First-principles data

crystal	case	method	nearest-neighbour H_ads–Ru_surf distance [Å]
atomic hydrogen adsorbed on ruthenium (10-15) with CO preadsorbed at 5.9 per nm²	lateral cell area: 1.69 nm²	rev-vdW-DF2	1.88